Relaxed structures from a DFT study of a Si dangling bond (backed by one Ge, one O and one Si) near the interface of SiO2 on Si0.5Ge0.5(001) strained to Si

They can include metastable forms and reference structures, such as a clean host or a free molecule. Learned potentials proposed many of the starting structures, and made any amorphous part.

A reaction's end (FGe44H5O69Si89), relaxed in HSE06:
208
Lattice="10.8886 0 0 0 10.8886 0 0.5626 0.159 30.5215" pbc="T T T"
O 2.87 8.159 0.151
O 8.364 2.672 0.272
Si 4.432 4.121 0.603
Si 1.71 7.071 0.589
Si 3.941 9.324 0.62
Si 1.22 1.233 0.758
Si 7.283 1.535 0.781
Si 7.497 7.352 0.787
Si 9.146 9.094 0.763
Si 9.41 3.8 0.864
Si 2.817 5.371 1.846
Si 8.289 5.502 2.031
Ge 0.146 8.214 1.968
Ge 5.611 8.232 1.955
Si 2.813 10.898 1.977
Ge 5.724 2.794 2.066
Si 8.278 10.812 2.128
Ge 0.045 2.642 2.224
Ge 4.194 6.754 3.302
Ge 4.209 1.39 3.364
Si 1.536 4.081 3.388
Ge 9.712 6.792 3.442
Si 1.489 9.566 3.414
Si 7.007 4.161 3.498
Si 6.874 9.551 3.493
Ge 9.583 1.256 3.6
Si 2.869 8.181 4.73
Si 2.88 2.767 4.792
Ge 5.54 5.439 4.843
Si 8.302 8.194 4.8
Si 8.299 2.768 4.884
Ge 0.175 5.392 4.852
Ge 0.144 10.804 4.934
Ge 5.522 10.899 4.874
Ge 1.544 1.383 6.229
Si 4.179 4.087 6.244
Ge 1.564 6.823 6.211
Ge 6.969 6.825 6.228
Si 4.146 9.507 6.216
Ge 6.943 1.394 6.265
Si 9.663 4.068 6.263
Si 9.604 9.485 6.278
Si 2.859 5.428 7.644
Si 8.297 5.407 7.62
Ge 0.141 8.169 7.642
Ge 5.57 8.215 7.634
Si 2.834 10.849 7.626
Si 8.282 10.866 7.647
Ge 0.154 2.742 7.67
Ge 5.568 2.777 7.666
Ge 4.169 1.356 9.02
Ge 9.642 6.767 9.033
Si 1.504 9.528 9.045
Ge 9.626 1.35 9.069
Si 1.541 4.085 9.055
Si 6.979 4.097 9.059
Ge 4.197 6.811 9.061
Si 6.943 9.55 9.054
Si 2.878 2.748 10.445
Si 2.846 8.213 10.45
Si 8.293 8.172 10.393
Ge 5.547 10.894 10.449
Si 8.296 2.757 10.472
Ge 5.599 5.421 10.47
Ge 11.027 5.385 10.455
Ge 11.019 10.843 10.475
Ge 1.535 6.783 11.846
Si 9.589 9.482 11.814
Ge 1.554 1.359 11.852
Ge 6.908 1.406 11.878
Si 4.215 4.073 11.862
Si 9.653 4.069 11.88
Ge 7.001 6.818 11.867
Si 4.159 9.576 11.853
Si 2.908 5.414 13.248
Ge 10.952 8.122 13.209
Ge 5.575 8.248 13.193
Si 8.215 10.802 13.17
Ge 11.06 2.73 13.257
Si 8.334 5.417 13.281
Si 2.859 10.89 13.319
Ge 5.551 2.797 13.372
Ge 9.601 1.248 14.497
Si 1.587 4.077 14.639
Ge 4.262 6.852 14.621
Si 1.456 9.448 14.556
Si 7.013 4.151 14.735
Si 6.906 9.539 14.664
Ge 4.163 1.394 14.822
Ge 9.632 6.781 14.754
Si 10.928 10.721 15.858
Si 8.366 2.659 15.95
Si 2.8 8.169 15.965
Ge 11.126 5.385 16.073
Ge 5.814 5.714 16.115
Si 8.249 8.232 16.072
Si 3.008 2.997 16.209
Ge 5.612 10.884 16.172
O 1.067 0.873 16.59
Si 10.072 3.609 17.222
Si 4.225 4.598 17.345
Si 7.313 1.167 17.408
Si 1.826 6.576 17.382
Si 3.979 9.596 17.362
Si 9.426 9.747 17.352
Si 0.793 2.006 17.714
O 2.284 2.658 17.694
Ge 6.943 7.176 17.777
O 3.064 5.633 17.894
O 8.409 10.93 17.892
H 3.065 10.549 18.047
O 5.017 3.967 18.618
H 9.638 4.016 18.569
O 6.809 2.012 18.709
O 1.103 7.201 18.697
O 9.99 8.947 18.667
Si 5.344 8.553 18.895
O 11.212 1.236 19.054
Si 6.321 3.402 19.374
O 7.546 4.472 19.411
Si 10.637 7.668 19.431
O 9.598 6.414 19.471
Si 8.021 6.017 19.657
O 5.946 9.845 19.73
O 4.774 7.529 20.049
Si 10.938 1.251 20.64
O 5.847 3.11 20.873
O 11.056 8.154 20.913
O 9.352 1.193 21.014
O 0.689 2.614 21.186
O 7.762 6.299 21.247
Si 5.66 10.408 21.226
O 0.718 10.787 21.243
O 4.667 0.786 21.28
O 3.272 2.961 21.542
Si 4.732 2.336 21.74
Si 4.591 7.674 21.655
O 7.062 10.893 21.837
O 1.618 4.973 21.913
Si 10.951 9.447 21.876
O 3.069 7.272 22.006
Si 8.613 0.256 22.122
Si 1.798 3.355 22.084
O 4.958 9.203 22.058
O 9.374 9.719 22.132
O 5.557 6.688 22.482
Si 7.042 6.101 22.689
Si 2.356 6.08 22.83
O 6.99 4.549 23.161
O 5.248 2.501 23.265
O 0.803 9.163 23.272
O 8.751 0.952 23.563
O 1.524 2.842 23.586
O 3.497 5.255 23.622
O 1.366 6.702 23.934
O 7.756 6.946 23.871
Si 6.218 3.481 24.114
H 1.945 3.273 24.334
Si 0.693 8.072 24.453
O 10.053 7.753 24.77
Si 8.125 1.208 25.019
O 7.231 2.554 24.961
O 5.324 4.314 25.174
Si 3.932 5.118 25.159
Si 8.623 7.207 25.209
O 7.236 10.803 25.462
O 2.722 4.264 25.826
O 4.106 6.572 25.823
O 1.398 8.636 25.773
O 9.368 1.451 26.023
O 8.773 5.805 26.019
O 7.984 8.349 26.172
O 5.474 8.835 26.232
Si 6.925 9.544 26.44
H 2.854 10.606 26.4
O 0.825 2.655 26.698
Si 4.587 7.656 26.921
Si 2.174 9.427 26.946
Si 2.098 3.55 27.136
Si 10.21 2.224 27.156
O 9.421 3.606 27.498
Si 9.041 5.188 27.492
O 3.282 8.383 27.549
O 3.263 2.628 27.751
O 5.418 4.148 27.914
O 5.458 6.83 28.02
O 6.973 10.139 27.953
O 1.113 9.919 28.07
O 5.475 1.435 28.22
O 1.684 4.706 28.172
O 10.279 6.024 28.15
O 10.383 1.159 28.376
O 7.689 5.392 28.351
Si 4.682 2.816 28.488
Si 6.099 5.457 28.599
Si 6.209 0.217 29.001
Si 0.628 5.519 29.073
Si 11.041 10.736 29.078
O 9.927 9.736 29.708
O 1.45 6.718 29.781
O 5.124 10.216 29.816
H 7.775 7.27 29.879
O 7.27 0.899 30.002
O 4.559 3.09 30.079
F 2.189 2.466 30.173
O 10.869 4.539 30.166
O 5.801 5.384 30.198
O 0.987 0.291 30.395
